Calculated properties

cyclo[CH(SiCl2)CHCHCHCH]* → C5H5* + SiCl2* on the Si-terminated IrSi(011) surface (b < a < c) / rev-vdW-DF2 (remark: this method missed its lab check) / activation barrier relative to the adsorbed reactant: 1.12 eV
reaction Rh(EtCp)(cod)* → Rh(cyclo[CH2CH2CHCHCH2CHCHCH])(EtCp)* + H* on Rh(211), cod: 1,5-cyclooctadiene / RPBE//rev-vdW-DF2 (remark: the barrier may be far too high, as the path may not begin at the reactant's lowest pose; the reactant is unbound in this method, so this means little) / activation barrier relative to the adsorbed reactant: 1.12 eV
the reaction Mo(N(CH3)2)4(NH2)* → Mo(HN(CH3)2)(N(CH3)2)3(NH)* on Mo/N-terminated β-Mo2N(001) / rev-vdW-DF2 (remark: this method missed its lab check) / activation barrier relative to the adsorbed reactant: 1.19 eV
reaction MoCp2* → Mo(Cp)* + (Cp)* on Si-terminated tetragonal MoSi2(112) / RPBE//rev-vdW-DF2 (remark: the saddle is mainly another motion than the bond's breaking) / activation barrier relative to the adsorbed reactant: 0.25 eV
MoOF2* → MoOF* + F* on Mo(111) / optB88-vdW//rev-vdW-DF2 (remark: the same calculation in rev-vdW-DF2 missed its lab check) / activation barrier relative to the adsorbed reactant: 0.22 eV
the reaction Ta(CH2)(CH3)* → Ta(CH3)* + CH2* on Al-terminated Al3Ta(110) / RPBE//rev-vdW-DF2 (remark: the saddle has no imaginary mode on a rigid slab) / activation barrier relative to the adsorbed reactant: 0.90 eV
SiH3CH2CHCH2(ads) → SiH2CH2CHCH2(ads) + H(ads) on Si-terminated CoSi2(111) / optB88-vdW//rev-vdW-DF2 (remark: the same calculation in rev-vdW-DF2 missed its lab check) / activation barrier relative to the adsorbed reactant: 0.56 eV / energy of the activated complex relative to the reactant in the gas phase: -0.04 eV
the reaction Ru(acac)(CO)* → Ru(CO)* + acac* on Ru(10-11), acac: acetylacetonate / rev-vdW-DF2 (remark: this method missed its lab check; the barrier may be too low, as DFT didn't follow the whole path) / activation barrier relative to the adsorbed reactant: 0.87 eV
Ir(CH2CHCH)(CO)3(ads) → Ir(CO)3(ads) + CH2CHCH(ads) on mixed-terminated (Al/Ir) IrAl(110) / rev-vdW-DF2 (remark: this method missed its lab check) / activation barrier relative to the adsorbed reactant: 0.34 eV
the reaction SiCH3* → CH3* + Si* on Co/Si-terminated CoSi(100) precovered with 7.7 O per nm², 1.17 nm² cell / optB88-vdW//rev-vdW-DF2 (remark: the same calculation in rev-vdW-DF2 missed its lab check on clean surfaces' barriers; the surface itself rearranges; the layer rearranges into a lower form than its reference; the layer has a lower arrangement that the search missed; counts from the reactant's rearranged layer) / activation barrier relative to the adsorbed reactant: 1.46 eV / ETS − E(separately adsorbed products): 1.17 eV
Hf(NH)Cl(ads) → HfNCl(ads) + H(ads) on HfN(100) with mixed Hf/N termination / RPBE//rev-vdW-DF2 (remark: the program warned about an electronic state; the barrier may be too low, as DFT didn't follow the whole path) / activation barrier relative to the adsorbed reactant: 1.16 eV
the reaction (CH3)3CNH* → (CH3)3CN* + H* on N-terminated ε-TaN(10-11) / r2SCAN+rVV10//rev-vdW-DF2 (remark: the same calculation in rev-vdW-DF2 missed its lab check) / activation barrier relative to the adsorbed reactant: 0.77 eV
Ti(HCl)(NH)(ads) → Ti(NH)(ads) + HCl(ads) on mixed-terminated (N/Ti) TiN(100) / rev-vdW-DF2 (remark: this method missed its lab check; freeing the products takes more than this barrier; only an estimate, as no saddle converged; a reactant or product has no intact minimum; further bonds break past the saddle) / activation barrier relative to the adsorbed reactant: 0.32 eV
SiBr3CH3* → SiBr2CH3* + Br* on the Si-terminated C54-TiSi2(111) surface / RPBE//rev-vdW-DF2 (remark: the reactant is unbound in this method, so this means little) / activation barrier relative to the adsorbed reactant: 0.77 eV
NH2* → NH* + H* on Ir(211) / optB88-vdW//rev-vdW-DF2 (remark: the same calculation in rev-vdW-DF2 missed its lab check) / activation barrier relative to the adsorbed reactant: 1.44 eV
splitting of SiH3SiH* into SiH3* and SiH* on the Mo3Si(110) surface with silicon as the outermost layer / rev-vdW-DF2 (remark: this method missed its lab check; an adsorbate has partly split) / activation barrier relative to the adsorbed reactant: 0.44 eV
reaction C2H4* → 2 CH2* on Si-terminated ZrSi2(021) (axes c < a < b) / rev-vdW-DF2 (remark: this method missed its lab check) / activation barrier relative to the adsorbed reactant: 0.70 eV / energy of the activated complex relative to the reactant in the gas phase: -0.55 eV
the reaction CH3C(CH2)(CH3)NH2* → CH3C(CH2)CH3* + NH2* on Cu(111) / r2SCAN+rVV10//rev-vdW-DF2 (remark: the same calculation in rev-vdW-DF2 missed its lab check) / activation barrier relative to the adsorbed reactant: 1.20 eV
reaction Ni(Cp)* → Ni* + (Cp)* on Al/Ni-terminated NiAl(110) precovered with 2.1 I per nm², A = 0.94 nm² / RPBE//rev-vdW-DF2 (remark: only an estimate, as no saddle converged) / activation barrier relative to the adsorbed reactant: 1.90 eV / ETS − E(separately adsorbed products): 0.47 eV / ΔΔE_TS (covered − clean, each vs. gas phase): -0.11 eV
bond scission in adsorbed AlH(N(CH3)3) yielding the adsorbates AlH and N(CH3)3 on the Pt(111) facet / optB88-vdW//rev-vdW-DF2 (remark: the same calculation in rev-vdW-DF2 missed its lab check; a pose with a barely broken bond is lower) / activation barrier relative to the adsorbed reactant: 0.68 eV
AlHI2* dissociation to AlHI* + I* on the (110) face of the γ phase of TiAl, Al-terminated / RPBE//rev-vdW-DF2 / activation barrier relative to the adsorbed reactant: 0.23 eV / energy of the activated complex relative to the reactant in the gas phase: -1.31 eV
the reaction CH2C(C)CH* → CH2CC* + CH* on Al-terminated RuAl(100) precovered with 1.9 tmm per nm², 1.07 nm² cell, tmm: trimethylenemethane / rev-vdW-DF2 (remark: this method missed its lab check on clean surfaces' barriers; the barrier may be far too high, as the path may not begin at the reactant's lowest pose) / activation barrier relative to the adsorbed reactant: 1.37 eV / ETS − E(separately adsorbed products): 1.12 eV / ΔΔE_TS (covered − clean, each vs. gas phase): 0.07 eV
Rh(CH2CHCH2)(CO)2(ads) → Rh(CH2CHCH2)(CO)(ads) + CO(ads) on mixed-terminated (Al/Rh) RhAl(110) / RPBE//rev-vdW-DF2 / activation barrier relative to the adsorbed reactant: 0.20 eV / energy of the activated complex relative to the reactant in the gas phase: -1.27 eV